Calculated properties

According to DFT (PBEsol), the (11-20) facet of hexagonal AlB$_{2}$ (aluminium diboride) (P6/mmm) (7.5 Å film) has a specific surface energy of 2.34 J/m^2.
According to HSE12s, the (10-10) surface of Au5Al (P-62m) (4.3 Å film) (remark: doubtful: it includes the strain energy of another functional's geometry) has a specific surface energy of 0.95 J/m^2.
At the DFT-LDA level, the (10-11) facet of trigonal Ti$_{2}$N (dititanium nitride) (P-31m) (12.9 Å film) (remark: doubtful: it includes the strain energy of another functional's geometry) shows a specific surface energy of 2.64 J/m^2.
At the DFT (PBEsol) level, the (100) facet of tetragonal ordered AlP$_{0.2}$Sb$_{0.8}$ (I-4) (9.5 Å film) shows a specific surface energy of 0.94 J/m^2.
According to MACE-MPA-0+D3(BJ) (machine-learned potential), the (001) surface of Ba2PN3 (P-1) (18.8 Å film) has a specific surface energy of 0.95 J/m^2.
According to DFT (r2SCAN), the (110) facet of double perovskite CaBa$_{2}$TeO$_{6}$ (11.8 Å film) has a specific surface energy of 1.24 J/m^2.
According to hybrid DFT (HSE06), the (11-20) facet of rhombohedral Cd$_{3}$Mg$_{2}$S$_{3}$Te$_{2}$ (R3m) (6.4 Å film) has a specific surface energy of 0.34 J/m^2.
According to DFT (PBEsol), the (010) facet of orthorhombic AgPd$_{5}$Ca$_{6}$ (Cmmm) (22.3 Å film) has a specific surface energy of 0.79 J/m^2.
At the hybrid DFT (HSE06) level, the (100) surface of TaCo2B4 (Immm) (7.6 Å film) (remark: doubtful: it includes the strain energy of another functional's geometry) shows a specific surface energy of 3.55 J/m^2.
According to MS2, the (100) surface of RuGeSi (P4/nmm) (10.2 Å film) (remark: doubtful: it includes the strain energy of another functional's geometry) has a specific surface energy of 1.52 J/m^2.
According to DFT (PBEsol), the (001) facet of orthorhombic ZnTi$_{2}$O (Cmcm) (6.2 Å film) has a specific surface energy of 1.60 J/m^2.
According to r2SCAN+rVV10, the (001) facet of orthorhombic NiTiSc (Pnma) (7.3 Å film) has a specific surface energy of 2.11 J/m^2.
At the PET-OMat-S (machine-learned potential) level, the (100) facet of monoclinic Ga$_{2}$In$_{2}$Mg$_{7}$ (C2/m) (3.4 Å film) shows a specific surface energy of 0.67 J/m^2.
At the hybrid DFT (HSE06) level, the (100) surface of Na2TlPO4 (I-42m) (11.2 Å film) shows a specific surface energy of 0.45 J/m^2.
According to GAM, the (11-20) facet of trigonal MnTlAsI$_{6}$ (P312) (11.0 Å film) (remark: doubtful: it includes the strain energy of another functional's geometry) has a specific surface energy of 0.02 J/m^2.
At the DFT (r2SCAN) level, the (100) facet of orthorhombic In$_{3}$Zr$_{2}$Sc (Cmmm) (6.6 Å film) shows a specific surface energy of 1.26 J/m^2.